DFT results

wurtzite GaN, ($\mathrm{Mn_{Ga}}$–$\mathrm{Va_{N}}$) defect complex, charge +2, spin 3/2, about Cs symmetry, nucleus: Ga with 3 N at 1.89 Å, 3.45 Å from the atom with the most spin by HSE06 (remark: may be spin-contaminated; the isotropic part lacks core polarization) => Fermi contact term for ⁶⁹Ga -1.29 MHz, axial hyperfine coupling constant b of ⁶⁹Ga (with A∥ = a + 2b) -7.32 MHz